First-principles data

tetragonal TiNbCo4Al2 in P-4m2, #115, silver atom occupying a titanium lattice site (Ag_Ti), 1 in 4
functional: r2SCAN
remark: doubtful
substitutional energy: 1.53 eV

TiCoPtAl in R3m, Sc substituting for Ti, 1 in 8
functional: r²SCAN+rVV10
substitutional energy: 0.12 eV

tetragonal YInV2O8 in I-4m2, #119, titanium atom occupying a vanadium lattice site (Ti_V) (site 2 of 2), 1 in 8
functional: LDA
remark: doubtful: it includes the strain energy of another functional's geometry
substitutional energy: 1.25 eV

ScRhPt2 in P4/mmm, Hf substituting for Sc, 1 in 8
functional: SOGGA
substitutional energy: -0.64 eV

infinite-layer SrCuO2, tungsten atom occupying a copper lattice site (W_Cu), 1 in 8
functional: PBEsol
substitutional energy: -2.39 eV

tetragonal Mg3BN3 in P4/mmm, #123, beryllium atom occupying a boron lattice site (Be_B), 1 in 8
functional: PET-OMat-S (machine-learned potential)
substitutional energy: 0.74 eV

trigonal NbGe2 in P3212, #153, bismuth atom occupying a germanium lattice site (Bi_Ge), 1 in 18
functional: HSE06
substitutional energy: 1.86 eV

tiemannite (mercuric selenide), Sc replacing Hg, 1 in 16
functional: PBEsol
remark: doubtful: it includes the strain energy of another functional's geometry
substitutional energy: -2.41 eV

cubic TiRuRhAl in F-43m, #216, zinc atom occupying an aluminum lattice site (Zn_Al), 1 in 8
functional: optB88-vdW
remark: doubtful: it includes the strain energy of another functional's geometry
substitutional energy: 1.35 eV

MgB7 in C2/m, Te substituting for Mg (12-fold site), 1 in 8
functional: PBEsol+D3(BJ)
remark: doubtful: it includes the strain energy of another functional's geometry
substitutional energy: 7.74 eV

orthorhombic Ga3N2P in Imm2, #44, silicon atom occupying a phosphorus lattice site (Si_P), 1 in 5
functional: BEEF-vdW
remark: doubtful: it includes the strain energy of another functional's geometry
substitutional energy: 2.22 eV

Fe2Al3Si in Fd-3m, As substituting for Al, 1 in 12
functional: HSE06
substitutional energy: 0.83 eV

monoclinic ordered MgPbS1.5Se0.5 in Pm, #6, chlorine atom occupying a sulfur lattice site (Cl_S) (site 3 of 3), 1 in 12
functional: PET-MAD-S 1.6 (machine-learned potential)
substitutional energy: -0.13 eV

CuAl2-type Ta2Ni in I4/mcm, #140, indium atom occupying a tantalum lattice site (In_Ta), 1 in 16
functional: r2SCAN
substitutional energy: 0.80 eV

trigonal ordered In0.5Al1.5NP in P3m1, #156, silicon atom occupying an aluminum lattice site (Si_Al) (site 2 of 3), 1 in 12
functional: TM
substitutional energy: 1.95 eV

monoclinic MoAl4 in Cm, #8, gallium atom occupying an aluminum lattice site (Ga_Al) (site 6 of 7), 1 in 24
functional: HSE06
substitutional energy: 0.03 eV

orthorhombic RuPdGaAl in Pmmm, #47, cadmium atom occupying a gallium lattice site (Cd_Ga), 1 in 8
functional: PBEsol
substitutional energy: 1.06 eV

A15 Ti3Ir in Pm-3n, Bi substituting for Ti, 1 in 24
functional: PBEsol
substitutional energy: 0.94 eV

tetragonal GdTl9Te6 in I4/m, #87, zinc atom occupying a thallium lattice site (Zn_Tl) (9-fold site), 1 in 18
functional: PET-OMat-S (machine-learned potential)
substitutional energy: 0.69 eV

3R β-CuCNS in R3m, #160, selenium atom occupying a copper lattice site (Se_Cu), 1 in 16
functional: r²SCAN+D3(BJ)-ATM
substitutional energy: 2.50 eV

Hf3AlN in Cmcm, In substituting for Al, 1 in 6
functional: PET-OMat-S (machine-learned potential)
substitutional energy: 0.65 eV

cubic Ti2Co in Fd-3m, #227, magnesium atom occupying a titanium lattice site (Mg_Ti) (6-fold site), 1 in 16
functional: PBEsol
substitutional energy: 1.19 eV

hexagonal Sc2ZrAl6 in P6/mmm, #191, titanium atom occupying a zirconium lattice site (Ti_Zr), 1 in 6
functional: HSE06
substitutional energy: 0.73 eV

monoclinic Pb7S3Se4 in C2/m, #12, chlorine atom occupying a sulfur lattice site (Cl_S) (site 1 of 2), 1 in 9
functional: PET-OMat-S (machine-learned potential)
substitutional energy: -0.88 eV

stannite Ag2CdGeSe4, magnesium atom occupying a silver lattice site (Mg_Ag), 1 in 8
functional: r2SCAN
substitutional energy: -1.62 eV

cubic Zr3N4, tin atom occupying a zirconium lattice site (Sn_Zr), 1 in 12
functional: HSE06
substitutional energy: 5.94 eV

Hf3ZrO8 in Pm, N substituting for O (site 2 of 8), 1 in 16
functional: PBEsol
substitutional energy: 5.05 eV

tetragonal HfGaAl2 in I4/mmm, #139, silicon atom occupying an aluminum lattice site (Si_Al), 1 in 18
functional: optPBE-vdW
remark: doubtful: it includes the strain energy of another functional's geometry
substitutional energy: 0.06 eV

monoclinic Sc3Zn9Al2 in C2/m, #12, niobium atom occupying a scandium lattice site (Nb_Sc) (12-fold site), 1 in 6
functional: r2SCAN
substitutional energy: 1.61 eV

triclinic TiNb5C2N4 in P1, #1, oxygen atom occupying a carbon lattice site (O_C) (next to 6 Nb), 1 in 8
functional: BEEF-vdW
remark: doubtful: it includes the strain energy of another functional's geometry
substitutional energy: -2.44 eV

trigonal TiMoSe3Te in P3m1, #156, sulfur atom occupying a selenium lattice site (S_Se) (site 2 of 3), 1 in 12
functional: r2SCAN
remark: doubtful: it includes the strain energy of another functional's geometry
substitutional energy: -0.25 eV

WB in C2/c, Se substituting for B, 1 in 14
functional: r2SCAN
substitutional energy: 6.47 eV